compound	space group	system	method	remark	result
rutile GeO2	P42/mnm	N on O's site next to Si on Ge's site, charge 0, spin 1/2, about C2v symmetry, nucleus: O with 1 Si at 1.80 Å and 2 Ge at 1.89 to 1.93 Å, 2.58 Å from the atom with the most spin, mean of 4 alike	DFT-HSE06	-	integrated p spin density inside the atomic PAW sphere 0.013 electrons
Cl-adsorbed Ru(10-10) (θ = 17.4 Cl/nm², initially adsorbate-free surface)	-	0.92 nm² cell	RPBE//r2SCAN+rVV10	a rebuilt layer, which a real surface needn't reach; its electronic state is in doubt; r2SCAN+rVV10 missed its lab check on level shifts; r2SCAN+rVV10's magnetism here may be an artefact	work function 6.35 eV; work function change relative to the unmodified surface 1.78 eV
monoclinic HfO2	P21/c	Ba on Hf's site next to N on O's site, charge -1, on the O site with 3 Hf at 2.04 to 2.14 Å, atom: Ba with 8 O at 2.38 to 3.33 Å and 1 N at 2.66 Å, part of the defect	r2SCAN ΔSCF	such values missed their lab check, which had only other elements	ΔE<sub>B</sub>(Ba 3d) relative to Ba_Hf (q = -2) 1.28 eV; initial-state term of ΔE<sub>B</sub>(Ba 3d) (reference: Ba on the Hf site, defect charge -2) 1.31 eV; final-state screening term in ΔE<sub>B</sub>(Ba 3d) relative to Ba_Hf(q = -2) -0.03 eV
4H-SiC	P63mc	K on C's site, 4H polytype, hexagonal (h) C site, charge +1, 2 unpaired electrons, no free-carrier scattering, 1e20 defects/cm³, averaged over directions	PBEsol (partly with r2SCAN force constants) + T-matrix and Boltzmann transport	the same calculation in r2SCAN missed its lab check on dopants that give free carriers; leaves out scattering by the defect's spin or reorientation; from a small supercell, whose images affect the defect strongly; sensitive to a small gap between the defect's levels	phonon thermal conductivity at 300 K with the defect's mass mismatch but unchanged force constants 298 W/mK
reaction Hacac* → acac* + H* on Al-terminated Ni2Al3(10-11)	-	Hacac: acetylacetone (enol), acac: acetylacetonate	rev-vdW-DF2	this method missed its lab check	activation energy from the adsorbed reactant 1.13 eV; E<sub>TS</sub> relative to the gas-phase reactant -1.69 eV
Si<sub>2</sub>H<sub>6</sub> on 1 ML Cl-capped Si(111) (one Cl atop each top Si)	-	coverage 0.87 per nm², intact	r2SCAN+rVV10	at best metastable, as a reacted form is lower in r2SCAN+rVV10; some Bader basins are ill defined	Bader net charge on the adsorbed molecule or its fragments 0.01 e
bare Pd(111)	-	surface Pd atom (bonded to 9 Pd, and to S of the adsorbate; 0.1 Å above the adsorbate-free surface's top heavy atom; one of 2 alike) beside intact adsorbed EtSH, coverage 0.95 per nm²	r2SCAN+rVV10	-	lower end of the Pd–Pd bond-length range 2.71 Å; largest bond length d(Pd–Pd) 2.89 Å; surface–adsorbate Pd–S bond length 2.31 Å
H-Ge(110) surface with each top Ge atom singly terminated	-	etch step (*Ge)(*GeH)GeCl2 → the surface without it + GeCl2(g) (GeCl2 leaving; once the site has reacted with 1 HCl), 1.36 nm² cell	HSE06-D3(BJ)//r2SCAN+rVV10	r2SCAN+rVV10 missed its lab check on barriers	activation energy 1.23 eV; reverse activation energy relative to the adsorbed products 0.76 eV
clean (110) surface of tungsten	-	I atom (bonded to 3 W of the surface; one of 4 alike) of reacted SiI4 (split into Si (on W) and 4 × I (on W)), coverage 0.88 per nm²	r2SCAN ΔSCF on r2SCAN+rVV10 geometries	not checked against measurements; other products may be lower	ΔBE(I 3d5/2) vs. I bonded to Si in SiI<sub>4</sub>(g) (adsorbate-free surface work function Φ added) -1.50 eV; I 3d5/2 BE shift, initial-state part (adsorbate-free surface WF added, reference: I bonded to Si in gas-phase SiI<sub>4</sub>) 1.18 eV; I 3d5/2 BE shift due to final-state effects, referenced to I bound to Si in SiI<sub>4</sub> vapor (WF of the adsorbate-free surface added to the BE) -2.68 eV
alpha-quartz SiO<sub>2</sub>	P3<sub>2</sub>21, no. 154	pair made of a Si monovacancy and a S substitutional on O, charge +1, spin 1/2, about C1 symmetry, nucleus: Si with 4 O at 1.59 to 1.66 Å, 2.91 Å from the atom with the most spin	PBEsol on HSE06 geometries	this charge is never the stable one; the isotropic part lacks core polarization	²⁹Si isotropic hyperfine coupling constant -11.6 MHz; anisotropic HF interaction constant b for ²⁹Si (defined by A∥ = a + 2b) -1.09 MHz
Zn-Ge co-doped h-BN-like AlN (4.17% Zn, 4.17% Ge of cation sites), constrained to be planar	-	stress-free, one quasi-random Al44Zn2Ge2N48 cell	DFT-r2SCAN	not checked against measurements	lattice parameter a 3.295 Å; lattice constant c 4.184 Å
CO(ads) on Si-terminated t-WSi<sub>2</sub>(112) with preadsorbed Si (14.5 nm⁻²)	-	1.24 nm² cell	RPBE//rev-vdW-DF2	the same calculation in rev-vdW-DF2 missed its lab check on clean surfaces; the surface itself rearranges; the search may have missed a lower arrangement of the layer	adsorption energy E<sub>ads</sub> (negative = bound) -0.53 eV; shift in adsorption energy vs. the clean surface (positive if weaker) -0.14 eV